Computed values

RhSi in P213, slip along [110] on the (001) plane, glide plane in the 1.43 Å interlayer gap by DFT-r2SCAN (remark: not checked against measurements) => γ_usf with in-plane atomic positions held fixed and relaxation along the plane normal 2120 mJ/m², fractional slip displacement at the energy maximum, relaxed only along the plane normal 0.71, τ_max (relaxed only along the normal) 19.59 GPa
TiB2 in P6/mmm, slip by 1/3[2-1-10] on (01-11), between atomic planes 1.35 Å apart by LDA on r2SCAN geometries (remark: not checked against measurements) => γ_usf with in-plane atomic positions held fixed and relaxation along the plane normal 5151 mJ/m²
AlAs in F-43m, shear displacement of 1/6[11-2] across the (111) slip plane, glide-set plane by LDA on r2SCAN geometries (remark: not checked against measurements) => γ_usf with in-plane atomic positions held fixed and relaxation along the plane normal 1338 mJ/m², generalized stacking fault energy (GSFE) at the end of the slip path, relaxed only normal to the fault plane 19.3 mJ/m²
W in Im-3m, shear displacement of 1/2[11-1] across the (112) slip plane by RPBE on r2SCAN geometries (remark: not checked against measurements) => γ_usf with in-plane atomic positions held fixed and relaxation along the plane normal 1768 mJ/m²